First-principles data

LiMn2O3 (lithium manganese oxide) in #71 by r2SCAN meta-GGA → volume 9.4 Å³/atom
PbCdOCl2 in #12, gap: HSE06 by the Bethe-Salpeter equation (on r2SCAN's bands, from HSE06's gap) → first optically allowed excitonic transition energy (using the HSE06 bandgap) 3.65 eV